r2SCAN run on URuH₅ [Immm, orthorhombic] finished: absorptive part ε2 of the interband dielectric function averaged from 800 to 2500 nm = 5.8
r2SCAN run on La3MgIn2 [P4/mmm] finished: absorptive part ε2 of the interband dielectric function averaged from 800 to 2500 nm = 36
r2SCAN run on Sc₈As₃PS₄ [R3̄m, rhombohedral] finished: absorptive part ε2 of the interband dielectric function averaged from 800 to 2500 nm = 2.1
r2SCAN run on TaPtSi [Pnma] finished: absorptive part ε2 of the interband dielectric function averaged from 800 to 2500 nm = 24
r2SCAN run on AgAu₆Zn₂ [C2/m, monoclinic] finished: absorptive part ε2 of the interband dielectric function averaged from 800 to 2500 nm = 29
r2SCAN run on YNiB4 [Pbam] finished: absorptive part ε2 of the interband dielectric function averaged from 800 to 2500 nm = 27
r2SCAN run on Ti₂NbZn [P4/mmm, tetragonal] finished: absorptive part ε2 of the interband dielectric function averaged from 800 to 2500 nm = 41
r2SCAN run on Sc3Ni2RuGa3 [P-62m] finished: absorptive part ε2 of the interband dielectric function averaged from 800 to 2500 nm = 34
r2SCAN run on HfNiGa₂ [Cmcm, orthorhombic] finished: absorptive part ε2 of the interband dielectric function averaged from 800 to 2500 nm = 25
r²SCAN+rVV10 run on Y₃ZrBi₅ [P6₃/mcm, hexagonal] finished: absorptive part ε2 of the interband dielectric function averaged from 800 to 2500 nm = 28
r2SCAN run on EuAuIn2 [Cmcm] finished: absorptive part ε2 of the interband dielectric function averaged from 800 to 2500 nm = 36
r2SCAN run on ZrMnNiAl₅ [I4mm, tetragonal] finished: absorptive part ε2 of the interband dielectric function averaged from 800 to 2500 nm = 31
r2SCAN run on Zr₈ON₂ [C2/m, monoclinic] finished: absorptive part ε2 of the interband dielectric function averaged from 800 to 2500 nm = 34
r2SCAN run on Pd₇Sb₃ [C2/m, monoclinic] finished: absorptive part ε2 of the interband dielectric function averaged from 800 to 2500 nm = 40
r2SCAN run on CaYIrGe₂ [C2/m, monoclinic] finished: absorptive part ε2 of the interband dielectric function averaged from 800 to 2500 nm = 19
r2SCAN run on La₂NiSi₂ [C2/m, monoclinic] finished: absorptive part ε2 of the interband dielectric function averaged from 800 to 2500 nm = 27
r2SCAN run on Ta₆Cr₇ [R3̄m, rhombohedral] finished: absorptive part ε2 of the interband dielectric function averaged from 800 to 2500 nm = 45
r2SCAN run on BaAu₃Si₂ [C2/m, monoclinic] finished: absorptive part ε2 of the interband dielectric function averaged from 800 to 2500 nm = 19
r²SCAN+rVV10 run on Ba₃InBi [C2/m, monoclinic] finished: absorptive part ε2 of the interband dielectric function averaged from 800 to 2500 nm = 15
r2SCAN run on TaNb₁₄Mo [P4/mmm, tetragonal] finished: absorptive part ε2 of the interband dielectric function averaged from 800 to 2500 nm = 12
r2SCAN run on LaY₂Cu₄Ge₄ [Immm, orthorhombic] finished: absorptive part ε2 of the interband dielectric function averaged from 800 to 2500 nm = 18
r2SCAN run on Ti2InB2 [Cmmm] finished: absorptive part ε2 of the interband dielectric function averaged from 800 to 2500 nm = 26
r2SCAN run on Ti5Fe4Cu [P4/mmm] finished: absorptive part ε2 of the interband dielectric function averaged from 800 to 2500 nm = 31
r2SCAN run on La3Ge5 [P-62c] finished: absorptive part ε2 of the interband dielectric function averaged from 800 to 2500 nm = 28
r2SCAN run on RhCu6Zn [P-6m2] finished: absorptive part ε2 of the interband dielectric function averaged from 800 to 2500 nm = 54
r2SCAN run on Y₅Te [P4/mmm, tetragonal] finished: absorptive part ε2 of the interband dielectric function averaged from 800 to 2500 nm = 32
r2SCAN run on Mn₇ZnN₂ [P4/mmm, tetragonal] finished: absorptive part ε2 of the interband dielectric function averaged from 800 to 2500 nm = 23
r2SCAN run on Au₃Zn₄ [R3̄m, rhombohedral] finished: absorptive part ε2 of the interband dielectric function averaged from 800 to 2500 nm = 50
r2SCAN run on YB₂C [Pbam, orthorhombic] finished: absorptive part ε2 of the interband dielectric function averaged from 800 to 2500 nm = 16
r²SCAN+rVV10 run on La₂YScSb₄ [P2/m, monoclinic] finished: absorptive part ε2 of the interband dielectric function averaged from 800 to 2500 nm = 11
r2SCAN run on Ba₂PdPt₄As₃ [P4̄m2, tetragonal] finished: absorptive part ε2 of the interband dielectric function averaged from 800 to 2500 nm = 22
r2SCAN run on Ni₂FeAl [I4/mmm, tetragonal] finished: absorptive part ε2 of the interband dielectric function averaged from 800 to 2500 nm = 12